DFT results

a mean-field microkinetic model on rev-vdW-DF2 (worse than guessing on published processes) predicts that thermal ALD of Mo on Mo(110) using Mo(acac)3 and H2O2 (doses: 10 Pa for 2 s then 100 Pa for 10 s, with 5 s purges, acac: acetylacetonate) (remark: this model missed its lab check; the precursor already loosens a ligand as it lands; the model has no sink for the precursor's carbon, so any that stays limits growth; saturation is unsure, as dense layers rebuild the surface; self-limited growth, with solid MoO2 favoured) has a net Mo gain per ALD cycle at a substrate temperature of 400 °C of 1.4 atoms/nm².